Calculated properties

## La$_{2}$Zn$_{3}$Al$_{6}$ (P-62m)
r2SCAN results
plasma frequency: 3.36 eV
Fermi velocity v$_{F}$ (rms): 5.53 ×10⁵ m/s
figure of merit ρ$_{0λ}$: 25.2 ×10⁻¹⁶ Ω m²
smallest principal plasma frequency: 2.87 eV
ħω_p (max): 4.18 eV
ρλ product along the best axis: 16.5 ×10⁻¹⁶ Ω m²

## Co$_{4}$Rh (I4/m)
r2SCAN results
plasma frequency: 6.43 eV
Fermi velocity v$_{F}$ (rms): 5.03 ×10⁵ m/s
figure of merit ρ$_{0λ}$: 7.21 ×10⁻¹⁶ Ω m²
smallest principal plasma frequency: 6.38 eV
ħω_p (max): 6.51 eV
ρλ product along the best axis: 6.68 ×10⁻¹⁶ Ω m²

## La3Co2Ge4 (C2/m)
r2SCAN results
plasma frequency: 1.49 eV
Fermi velocity v$_{F}$ (rms): 1.83 ×10⁵ m/s
figure of merit ρ$_{0λ}$: 45.2 ×10⁻¹⁶ Ω m²
smallest principal plasma frequency: 1.38 eV
ħω_p (max): 1.56 eV
ρλ product along the best axis: 39.9 ×10⁻¹⁶ Ω m²

## SrPd4SbAs2 (P4/mmm)
r2SCAN results
plasma frequency: 4.83 eV
Fermi velocity v$_{F}$ (rms): 6.53 ×10⁵ m/s
figure of merit ρ$_{0λ}$: 14.0 ×10⁻¹⁶ Ω m²
smallest principal plasma frequency: 4.35 eV
ħω_p (max): 5.05 eV
ρλ product along the best axis: 12.8 ×10⁻¹⁶ Ω m²